Computed values

At the harmonic transition-state theory on RPBE//rev-vdW-DF2 level, N(CH3)2 elimination from Mo((CH3)3CN)2(N(CH3)2)2* to Mo((CH3)3CN)2(N(CH3)2)* + N(CH3)2* on Mo(321) with a CH3 precoverage of 5.4 per nm² (simulation cell of 1.67 nm² in the surface plane) (remark: the layer rearranges into a higher form than its reference, and a lower one may exist; an adsorbed state may be short-lived; the barrier may be far too high, as the path may not begin at the reactant's lowest pose; the saddle has no imaginary mode on a rigid slab; the search may have missed a lower arrangement of the layer; may be too fast, as any rise to the separated fragments isn't counted; the reactant is unbound in this method, so this means little) shows a log10 of the forward rate constant in s⁻¹ (200 °C) of 0.0, a log10 of the forward rate constant in s⁻¹ (300 °C) of 2.2 and a log10 of the forward rate constant in s⁻¹ (400 °C) of 3.7.
At the harmonic transition-state theory on optB88-vdW//rev-vdW-DF2 level, SiH3N(CH3)2* dissociation to SiH2N(CH3)2* + H* on the Ni/Si termination of NiSi(111), Cp-precovered at 1.9 nm⁻² (simulation cell of 1.54 nm² in the surface plane) (remark: the same calculation in rev-vdW-DF2 missed its lab check on clean surfaces' barriers; an adsorbed state may be short-lived; the saddle has no imaginary mode on a rigid slab; the saddle is mainly another motion than the bond's breaking; may be too fast, as any rise to the separated fragments isn't counted) shows a log10 of the forward rate constant in s⁻¹ (200 °C) of 11.0, a log10 of the forward rate constant in s⁻¹ (300 °C) of 11.3 and a log10 of the forward rate constant in s⁻¹ (400 °C) of 11.4.
According to harmonic transition-state theory on rev-vdW-DF2, the dissociation of adsorbed CH3C(C)NCCHN into adsorbed CH3C(C)NC and HCN on the Al/Co-terminated CoAl(110) surface bearing 2.2 I atoms per nm² (simulation cell of 0.91 nm² in the surface plane) (remark: this method missed its lab check on clean surfaces' barriers; the barrier may be too high, as the path starts above the reactants' lowest state; the program warned about an electronic state) has a log10 of the forward rate constant in s⁻¹ (200 °C) of -0.1, a log10 of the forward rate constant in s⁻¹ (300 °C) of 2.4, a log10 of the forward rate constant in s⁻¹ (400 °C) of 4.2 and a log10 of the backward rate constant in s⁻¹ (300 °C, per site at unit coverages) of -4.0.
According to harmonic transition-state theory on optB88-vdW//rev-vdW-DF2, the reaction Ti(N(CH3)2)2Cl2* → Ti(CH3NCH2)(N(CH3)2)Cl2* + H* on Al-terminated Al3Ti(110) precovered with 7.1 CH3 per nm² (simulation cell of 1.4 nm² in the surface plane) (remark: the same calculation in rev-vdW-DF2 missed its lab check on clean surfaces' barriers; an adsorbed state may be short-lived; the layer has a lower arrangement that the search missed; the program warned about an electronic state; the search may have missed a lower arrangement of the layer; the layer is metastable; may be too fast, as any rise to the separated fragments isn't counted) has a log10 of the forward rate constant in s⁻¹ (200 °C) of -6.5, a log10 of the forward rate constant in s⁻¹ (300 °C) of -3.3 and a log10 of the forward rate constant in s⁻¹ (400 °C) of -1.0.
According to harmonic transition-state theory on RPBE//rev-vdW-DF2, the reaction AlH2(Me-amd)* → AlH2* + Me-amd* on Al-terminated Ni2Al3(10-11) (Me-amd: N,N'-dimethylacetamidinate) (remark: the barrier may be far too high, as the path may not begin at the reactant's lowest pose; no saddle, as the path falls straight to the products) has a log10 of the forward rate constant in s⁻¹ (200 °C) of 12.5, a log10 of the forward rate constant in s⁻¹ (300 °C) of 12.8, a log10 of the forward rate constant in s⁻¹ (400 °C) of 13.0, a log10 of the backward rate constant in s⁻¹ (300 °C, per site at unit coverages) of 7.0 and a log10 of the reaction probability per collision from the gas (300 °C) of 0.0.
At the harmonic transition-state theory on RPBE//rev-vdW-DF2 level, the reaction Pt(CH3)2(CO)2* → Pt(CH3)(CO)2* + CH3* on Si-terminated PtSi(011) (axes b < a < c) precovered with 5.7 I per nm² (simulation cell of 1.58 nm² in the surface plane) (remark: the surface itself rearranges; the layer rearranges into a higher form than its reference, and a lower one may exist; may be too fast, as any rise to the separated fragments isn't counted; the reactant is unbound in this method, so this means little) shows a log10 of the forward rate constant in s⁻¹ (200 °C) of -24.6, a log10 of the forward rate constant in s⁻¹ (300 °C) of -18.3 and a log10 of the forward rate constant in s⁻¹ (400 °C) of -13.9.
According to harmonic transition-state theory on RPBE//rev-vdW-DF2, conversion of Hf(N(CH3)2)4(NH2)* to Hf(N(CH3)2)4* + NH2* on the Hf/N-terminated (100) facet of HfN has a log10 of the forward rate constant in s⁻¹ (200 °C) of 3.4, a log10 of the forward rate constant in s⁻¹ (300 °C) of 5.2, a log10 of the forward rate constant in s⁻¹ (400 °C) of 6.4 and a log10 of the backward rate constant in s⁻¹ (300 °C, per site at unit coverages) of 8.3.
According to harmonic transition-state theory on optB88-vdW//rev-vdW-DF2, OCCH2CO* dissociation into CH2CO* and CO* on Ir(100) (remark: the same calculation in rev-vdW-DF2 missed its lab check on barriers) has a log10 of the forward rate constant in s⁻¹ (200 °C) of 9.1, a log10 of the forward rate constant in s⁻¹ (300 °C) of 10.0, a log10 of the forward rate constant in s⁻¹ (400 °C) of 10.6 and a log10 of the backward rate constant in s⁻¹ (300 °C, per site at unit coverages) of -1.0.
According to harmonic transition-state theory on optB88-vdW//rev-vdW-DF2, the decomposition of Nb(CH3)3Cl2* to Nb(CH2)(CH3)2Cl2* + H* over silicon-terminated NbSi2(10-12) with preadsorbed iodine (5.2 atoms/nm²) (simulation cell of 1.53 nm² in the surface plane) (remark: the same calculation in rev-vdW-DF2 missed its lab check on clean surfaces' barriers; may be too fast, as any rise to the separated fragments isn't counted) has a log10 of the forward rate constant in s⁻¹ (200 °C) of -2.1, a log10 of the forward rate constant in s⁻¹ (300 °C) of 0.2, a log10 of the forward rate constant in s⁻¹ (400 °C) of 1.8 and a log10 of the reaction probability per collision from the gas (300 °C, if the layer doesn't block it) of -9.7.
According to harmonic transition-state theory on optB88-vdW//rev-vdW-DF2, the reaction Si3H8* → SiH3SiH2* + SiH3* on Si-terminated MnP-type RhSi(011) (axes b < a < c) precovered with 4.4 CH2CHCH2 per nm² (simulation cell of 1.58 nm² in the surface plane) (remark: the same calculation in rev-vdW-DF2 missed its lab check on clean surfaces' barriers; no saddle, and the path may rise further) has a log10 of the forward rate constant in s⁻¹ (200 °C) of -15.3, a log10 of the forward rate constant in s⁻¹ (300 °C) of -10.1, a log10 of the forward rate constant in s⁻¹ (400 °C) of -6.5 and a log10 of the reaction probability per collision from the gas (300 °C, if the layer doesn't block it) of -21.7.
At the harmonic transition-state theory on RPBE//rev-vdW-DF2 level, the elementary step Al(CH3)2BrCl* → Al(CH3)2Cl* + Br* on D0₂₃-type ZrAl3(110) with Al termination (remark: DFT didn't follow the whole path) shows a log10 of the forward rate constant in s⁻¹ (200 °C) of 7.4, a log10 of the forward rate constant in s⁻¹ (300 °C) of 8.3, a log10 of the forward rate constant in s⁻¹ (400 °C) of 9.0 and a log10 of the backward rate constant in s⁻¹ (300 °C, per site at unit coverages) of 6.7.
At the harmonic transition-state theory on r2SCAN+rVV10//rev-vdW-DF2 level, MoO2Br2(ads) → MoOBr2(ads) + O(ads) on Si-terminated tetragonal MoSi2(112), N(CH3)2-precovered at 4.0 nm⁻² (simulation cell of 1.24 nm² in the surface plane) (remark: the same calculation in rev-vdW-DF2 missed its lab check on clean surfaces' barriers; the surface itself rearranges; may be too fast, as any rise to the separated fragments isn't counted) shows a log10 of the forward rate constant in s⁻¹ (200 °C) of 9.8, a log10 of the forward rate constant in s⁻¹ (300 °C) of 10.4 and a log10 of the forward rate constant in s⁻¹ (400 °C) of 10.8.
According to harmonic transition-state theory on r2SCAN+rVV10//rev-vdW-DF2, the reaction cyclo[C(CHCH2)CHCHCHCH]* → cyclo[C(CCH2)CHCHCHCH]* + H* on Ru/Si-terminated CsCl-type RuSi(110) precovered with 14.4 Si per nm² (simulation cell of 0.97 nm² in the surface plane) (remark: the same calculation in rev-vdW-DF2 missed its lab check on clean surfaces' barriers; the surface itself rearranges; the layer rearranges into a higher form than its reference, and a lower one may exist; the barrier may be too high, as the path starts above the reactants' lowest state) has a log10 of the forward rate constant in s⁻¹ (200 °C) of -2.4, a log10 of the forward rate constant in s⁻¹ (300 °C) of 0.4 and a log10 of the forward rate constant in s⁻¹ (400 °C) of 2.4.
According to harmonic transition-state theory on optB88-vdW//rev-vdW-DF2, bond scission in HCOOH* to give HCO* and OH* on Ru(0001) with a pre-existing CH3 adlayer of density 5.9 nm⁻² (simulation cell of 1.02 nm² in the surface plane) (remark: the same calculation in rev-vdW-DF2 missed its lab check on clean surfaces' barriers) has a log10 of the forward rate constant in s⁻¹ (200 °C) of 10.0, a log10 of the forward rate constant in s⁻¹ (300 °C) of 10.4 and a log10 of the forward rate constant in s⁻¹ (400 °C) of 10.7.
At the harmonic transition-state theory on rev-vdW-DF2 level, the reaction RhCp(CO)2* → RhCp(CO)* + CO* on Rh(211) precovered with 7.9 NH per nm² (simulation cell of 1.78 nm² in the surface plane) (remark: this method missed its lab check on clean surfaces' barriers; an adsorbate's ring lies on the surface, and has nearly left its metal; the barrier may be too high, as the path starts above the reactants' lowest state; may be too fast, as any rise to the separated fragments isn't counted) shows a log10 of the forward rate constant in s⁻¹ (200 °C) of 1.9, a log10 of the forward rate constant in s⁻¹ (300 °C) of 3.8 and a log10 of the forward rate constant in s⁻¹ (400 °C) of 5.2.
At the harmonic transition-state theory on rev-vdW-DF2 level, H atom transfer from adsorbed CH2NH2 to the Si-terminated Mo5Si3(110) surface, leaving CH2NH* (remark: this method missed its lab check on barriers) shows a log10 of the forward rate constant in s⁻¹ (200 °C) of 3.1, a log10 of the forward rate constant in s⁻¹ (300 °C) of 4.7, a log10 of the forward rate constant in s⁻¹ (400 °C) of 5.8 and a log10 of the backward rate constant in s⁻¹ (300 °C, per site at unit coverages) of -1.4.
At the harmonic transition-state theory on r2SCAN+rVV10//rev-vdW-DF2 level, the splitting of surface-bound Si2Cl6 into surface-bound SiCl2SiCl3 and one chlorine adatom on the Si termination of C54-TiSi2(111) precovered with CH3CH(CH3)O at an areal density of 3.7 nm⁻² (simulation cell of 1.36 nm² in the surface plane) (remark: the same calculation in rev-vdW-DF2 missed its lab check on clean surfaces' barriers; the surface itself rearranges; the barrier may be too low, as DFT didn't follow the whole path; may be too fast, as any rise to the separated fragments isn't counted) shows a log10 of the forward rate constant in s⁻¹ (200 °C) of 1.8, a log10 of the forward rate constant in s⁻¹ (300 °C) of 3.9, a log10 of the forward rate constant in s⁻¹ (400 °C) of 5.3 and a log10 of the reaction probability per collision from the gas (300 °C, if the layer doesn't block it) of -8.5.
At the harmonic transition-state theory on rev-vdW-DF2 level, the reaction OH* → H* + O* on Al/Cu-terminated θ-CuAl2(101) (remark: this method missed its lab check on barriers) shows a log10 of the forward rate constant in s⁻¹ (200 °C) of 5.7, a log10 of the forward rate constant in s⁻¹ (300 °C) of 6.9, a log10 of the forward rate constant in s⁻¹ (400 °C) of 7.7 and a log10 of the backward rate constant in s⁻¹ (300 °C, per site at unit coverages) of 0.3.
According to harmonic transition-state theory on RPBE//rev-vdW-DF2, the elementary step CNH* → CN* + H* on the Si-terminated (210) surface of HfSi (cell with b < c < a) has a log10 of the forward rate constant in s⁻¹ (200 °C) of 6.4, a log10 of the forward rate constant in s⁻¹ (300 °C) of 7.7, a log10 of the forward rate constant in s⁻¹ (400 °C) of 8.6 and a log10 of the backward rate constant in s⁻¹ (300 °C, per site at unit coverages) of 6.8.
At the harmonic transition-state theory on rev-vdW-DF2 level, Ta(CH3O)(NH2)* → Ta(NH2)* + CH3O* on TaN(10-11) (ε phase, N-term.) (remark: this method missed its lab check on barriers) shows a log10 of the forward rate constant in s⁻¹ (200 °C) of 1.9, a log10 of the forward rate constant in s⁻¹ (300 °C) of 3.7, a log10 of the forward rate constant in s⁻¹ (400 °C) of 5.0 and a log10 of the backward rate constant in s⁻¹ (300 °C, per site at unit coverages) of 6.5.
At the harmonic transition-state theory on optB88-vdW//rev-vdW-DF2 level, Mo(NH2)I4* → Mo(NH)I4* + H* on the Mo/N-terminated β-Mo2N(001) surface (remark: the same calculation in rev-vdW-DF2 missed its lab check on barriers; close to its periodic image, so may depend on the cell's size) shows a log10 of the forward rate constant in s⁻¹ (200 °C) of 1.2, a log10 of the forward rate constant in s⁻¹ (300 °C) of 3.4 and a log10 of the forward rate constant in s⁻¹ (400 °C) of 4.9.
According to harmonic transition-state theory on rev-vdW-DF2, the reaction Al(CH3)2Cl* → Al(CH3)2* + Cl* on Al/Sc-terminated Al3Sc(111) precovered with 2.5 (MeCp) per nm² (simulation cell of 2.03 nm² in the surface plane) (remark: this method missed its lab check on clean surfaces' barriers; the surface itself rearranges; the layer rearranges into a higher form than its reference, and a lower one may exist; may include a further rebuilding of the surface; may be too fast, as any rise to the separated fragments isn't counted) has a log10 of the forward rate constant in s⁻¹ (200 °C) of 8.9, a log10 of the forward rate constant in s⁻¹ (300 °C) of 9.5, a log10 of the forward rate constant in s⁻¹ (400 °C) of 9.9 and a log10 of the reaction probability per collision from the gas (300 °C, if the layer doesn't block it) of -1.6.
At the harmonic transition-state theory on RPBE//rev-vdW-DF2 level, H loss from adsorbed Si3H8 to give SiH3SiH2SiH2* and H* on the Co/Si termination of CoSi(100) after preadsorption of 3.4 CO/nm² (simulation cell of 1.17 nm² in the surface plane) (remark: it may split as it lands) shows a log10 of the forward rate constant in s⁻¹ (200 °C) of 13.0, a log10 of the forward rate constant in s⁻¹ (300 °C) of 13.1 and a log10 of the forward rate constant in s⁻¹ (400 °C) of 13.1.
At the harmonic transition-state theory on rev-vdW-DF2 level, SiF2I2(a) → SiFI2(a) + F(a) on CoSi2(110)-Co/Si (remark: this method missed its lab check on barriers; the path may rise further; only an estimate, as no saddle converged) shows a log10 of the forward rate constant in s⁻¹ (200 °C) of 11.5, a log10 of the forward rate constant in s⁻¹ (300 °C) of 11.6, a log10 of the forward rate constant in s⁻¹ (400 °C) of 11.7, a log10 of the backward rate constant in s⁻¹ (300 °C, per site at unit coverages) of 4.2 and a log10 of the reaction probability per collision from the gas (300 °C) of 0.0.